Within r2SCAN meta-GGA, hafnium niobium carbide (HfNb3C4) (Pm-3m, No. 221) is found to have a ρ of 9.10 g cm⁻³, a decomposition energy ΔEd (compound minus competing phases) of 12 meV atom⁻¹, a cohesive energy of 7.76 eV/atom and a DOS at the Fermi level of 0.31 per eV per atom.
Ni3Cu4Zn intermetallic (P4mm, No. 99) was studied in r2SCAN meta-GGA, where its ρ equals 9.18 g cm⁻³, its decomposition energy ΔEd (compound minus competing phases) equals 37 meV atom⁻¹, its cohesive energy equals 3.90 eV/atom and its DOS at the Fermi level equals 0.76 per eV per atom.